First-principles data

Si(111), with one H on each top Si atom, band of the symmetric Hf-Cl stretch of Cl bonded to Hf (one mode per cell) at the reacting site after the step Si-H* + HfCl4 → Si-HfCl3* + HCl, 1.2 nm² cell by DFT (PBEsol) (remark: the product may have lower forms) => mean internuclear distance r of the bonds taking part in the stretch 2.292 angstrom
(101) surface of α-cristobalite SiO2 with 4.9 Q³ silanols/nm², band of the O-H stretch of OH bonded to Si (one mode per cell) at the reacting site before the step O-SiH3* + H2O → O-SiH2(OH)* + H2 (earlier: SiH3(NiPr2) binds at O-H and loses NiPr2 as HNiPr2), supercell cross-section 1.6 nm² by DFT (PBEsol) => mean internuclear distance r of the bonds taking part in the stretch 0.979 angstrom